Computed values

## OH-terminated amorphous HfO2 (6.7 OH nm⁻²), surface O atom (bonded to 2 H and Hf; donating an H bond to Cl, donating an H bond to O; 1.2 Å below the adsorbate-free surface's top heavy atom) beside intact adsorbed GaCl3, 0.84 nm⁻² coverage
HSE06 ΔSCF on r2SCAN+rVV10 geometries results
remark: its lab check passed, but had no case like this; one small patch, and a learned potential made the glass; a bond of the surface opens
E_B(O 1s) (adsorbate-free surface E_vac = 0, calibrated to one experimental line): 537.72 eV
O 1s relative binding energy (substrate line set to zero): 3.37 eV

## bare rutile TiO2(110), surface O atom (bonded to H and 2 Ti; donating an H bond to N; level with the adsorbate-free surface's top heavy atom) beside the adsorbed product of the step NH3 → NH2* + H* (NH3 dissociates at a bond to H), coverage 0.87 per nm²
HSE06 ΔSCF on r2SCAN+rVV10 geometries results
remark: the product may have lower forms
E_B(O 1s) (adsorbate-free surface E_vac = 0, calibrated to one experimental line): 536.98 eV
O 1s relative binding energy (substrate line set to zero): 0.84 eV

## (0001) face of wurtzite-structure ZnO after hydroxylation, carrying 5.6 OH bridges per nm², O atom (in C3H7O; bonded to C, and to Zn of the surface; accepting 2 H bonds from O) of reacted iPrOH (split into C3H7O (on Zn) and H (on O)), 0.92 nm⁻² coverage
PBEsol ΔSCF on r2SCAN+rVV10 geometries results
remark: the slab has an unscreened polarization field; the slab's own field lowers the top's lines by roughly 0.2 eV against the substrate's; other products may be lower
E_B(O 1s) (adsorbate-free surface E_vac = 0, calibrated to one experimental line): 534.09 eV
O 1s relative binding energy (substrate line set to zero): 0.56 eV

## α-cristobalite SiO2(101) with 4.9 single silanols per nm², surface O atom (bonded to 2 Si, and to Sr of the adsorbate; 1.8 Å below the adsorbate-free surface's top heavy atom) beside reacted Sr(C5Me5)2 (split into C10H15Sr (on O) and C10H16 (with H from the slab, with no bond to the surface)), coverage 0.61 per nm²
PBEsol ΔSCF on r2SCAN+rVV10 geometries results
remark: its lab check passed, but had no case like this; other products may be lower
E_B(O 1s) (adsorbate-free surface E_vac = 0, calibrated to one experimental line): 538.38 eV
O 1s relative binding energy (substrate line set to zero): 0.44 eV

## hydroxylated monoclinic ZrO2 (-111) facet with 4.5 μ-OH groups per nm², surface O atom (bonded to 3 Zr, and to Zr of the adsorbate; 0.8 Å below the adsorbate-free surface's top heavy atom) beside the adsorbed product of the step O-Zr(C5H5)(NMe2)2* + O3 → O-Zr(C5H5)(NMe2)(NMeCH2-OOOH)* (earlier: ZrCp(NMe2)3 binds at O-H and loses NMe2 as HNMe2), 0.75 nm⁻² coverage
HSE06 ΔSCF on r2SCAN+rVV10 geometries results
remark: its lab check passed, but had no case like this; the product may have lower forms
E_B(O 1s) (adsorbate-free surface E_vac = 0, calibrated to one experimental line): 534.60 eV
O 1s relative binding energy (substrate line set to zero): -0.04 eV

## (0001)-oriented α-Al2O3 with its surface hydroxylated to 15.3 bridging OH per nm², surface O atom (bonded to H and 2 Al, and to Al of the adsorbate; donating 2 H bonds to O; 0.1 Å above the adsorbate-free surface's top heavy atom) beside intact adsorbed AlH3(NMe3), 0.73 nm⁻² coverage
PBEsol ΔSCF on r2SCAN+rVV10 geometries results
remark: its lab check passed, but had no case like this
E_B(O 1s) (adsorbate-free surface E_vac = 0, calibrated to one experimental line): 536.16 eV
O 1s relative binding energy (substrate line set to zero): 1.82 eV

## Ir(111), with a quarter layer of O in fcc hollows (2×2), O atom (bonded to C, and to 2 Ir of the surface) of intact adsorbed HCHO, coverage 0.98 per nm²
RPBE ΔSCF on r2SCAN+rVV10 geometries results
remark: at best metastable, as a reacted form is lower
E_B(O 1s) (E_F = 0, calibrated to one experimental line): 530.58 eV

## TiN(111)/orthorhombic Hf0.5Zr0.5O2/TiN(111) stack, O atom (bonded to 2 Hf at 2.06 to 2.11 Å and 1 Zr at 2.07 Å; 2.4 Å from the defect's centre; 3.6 Å into the orthorhombic Hf0.5Zr0.5O2 from the electrode's outer plane that the polarization points away from) at F on O's site (1.4 Å outside the electrode's outer plane that the polarization points away from) in a stack
LAK ΔSCF on r2SCAN geometries results
remark: atoms' shifts narrowly missed their lab check; one small model of the interface; atoms move off their sites; the stack's own moments are left out; the oxide's binding energies are probably too high
O 1s core-electron binding energy (CEBE) from the Fermi level, with one-line calibration to experiment: 531.15 eV